Computed values

compound & symmetry & case & theory & remark & thermoelectric power at 300 K and a carrier density of 1e+18 cm⁻³ [uV/K] & thermoelectric power at 300 K and a carrier density of 1e+19 cm⁻³ [uV/K] & thermoelectric power at 300 K and a carrier density of 1e+20 cm⁻³ [uV/K] & thermoelectric power at 300 K and a carrier density of 1e+21 cm⁻³ [uV/K] \\
\hline
BiOS & I4/mmm & hole transport & r²SCAN + spin-orbit coupling & The undoped crystal's own electrons and holes change the coefficient by 10 μV/K or more up to 10¹⁹ per cm³ at 600 K and up to 10²⁰ at 900 K, and the second set's often at heavier doping and lower temperature too. Those values hang on the gap, and on giving electrons and holes the same relaxation time. r2SCAN usually makes a gap too narrow. HSE06 gives these bands a gap of 0.92 eV & 667 & 469 & 273 & 92 \\
MgP$_{2}$ & P4$_{3}$2$_{1}$2 & CB electrons & r²SCAN + spin-orbit coupling & - & -524 & -326 & -136 & -37 \\